{"compound": "AgInSe2 (silver indium selenide)", "space_group": "#166", "system": "Zn on the In site, 1-in-7 replacement", "method": "MACE-MPA-0 (machine-learned potential)", "energy of substitution [eV]": 0.6}
{"compound": "MgCdHg2Se4", "space_group": "#121", "system": "Tl on the Cd site, 1-in-4 replacement", "method": "GGA-PBEsol", "energy of substitution [eV]": 1.1}
{"compound": "Ga7P5Sb2", "space_group": "#8", "system": "Zn on the Ga site (site 3 of 7), 1-in-21 replacement", "method": "MACE-MPA-0 (machine-learned potential)", "energy of substitution [eV]": 0.1}
{"compound": "L12 Ni3In", "system": "Ru on the In site, 1-in-8 replacement", "method": "r2SCAN meta-GGA", "remark": "doubtful: it includes the strain energy of another functional's geometry", "energy of substitution [eV]": 0.6}
{"compound": "SbTe", "space_group": "#164", "system": "Mn on the Sb site (site 1 of 3), 1-in-18 replacement", "method": "r2SCAN+D3(BJ)", "remark": "doubtful", "energy of substitution [eV]": -0.8}
{"compound": "Pt7Cu", "space_group": "#225", "system": "Cd on the Cu site, 1-in-4 replacement", "method": "r2SCAN+SOC", "energy of substitution [eV]": -0.5}
{"compound": "CdIn4As4Se", "space_group": "R3m", "system": "S substituting for As (site 1 of 4), 1 in 16", "method": "WC", "remark": "doubtful: it includes the strain energy of another functional's geometry", "energy of substitution [eV]": -0.4}
{"compound": "ordered Cd0.75Hg0.25S", "space_group": "#115", "system": "I on the S site (next to 4 Cd), 1-in-16 replacement", "method": "DFT-LDA", "remark": "doubtful: it includes the strain energy of another functional's geometry", "energy of substitution [eV]": 0.7}
{"compound": "Ti5Ge3", "space_group": "#193", "system": "Sc on the Ge site, 1-in-12 replacement", "method": "MACE-MPA-0 (machine-learned potential)", "energy of substitution [eV]": 3.0}
{"compound": "CuIn3As2Te2", "space_group": "#115", "system": "Hg on the Cu site, 1-in-4 replacement", "method": "r2SCAN meta-GGA", "remark": "doubtful", "energy of substitution [eV]": 0.4}
{"compound": "KNa2Au3As2", "space_group": "#166", "system": "Sr on the Na site, 1-in-8 replacement", "method": "r2SCAN meta-GGA", "remark": "doubtful", "energy of substitution [eV]": -0.8}
{"compound": "cubic tin(II) telluride", "system": "Cr on the Sn site, 1-in-16 replacement", "method": "GGA-PBEsol", "energy of substitution [eV]": 1.4}
{"compound": "Rh2Zn", "space_group": "I4/mmm", "system": "In substituting for Zn, 1 in 9", "method": "GGA-PBEsol", "energy of substitution [eV]": 0.2}
{"compound": "AlB2-type manganese diboride", "system": "As on the Mn site, 1-in-8 replacement", "method": "HSE06 hybrid DFT", "remark": "not the ground state; doubtful: it includes the strain energy of another functional's geometry", "energy of substitution [eV]": 2.4}
{"compound": "CoNiCuAl2", "space_group": "#156", "system": "Pt on the Cu site, 1-in-6 replacement", "method": "SCAN+rVV10", "remark": "doubtful: it includes the strain energy of another functional's geometry", "energy of substitution [eV]": -1.3}
{"compound": "MgGa2SnAs4", "space_group": "#121", "system": "Cd on the Ga site, 1-in-10 replacement", "method": "r2SCAN meta-GGA", "remark": "doubtful", "energy of substitution [eV]": 1.0}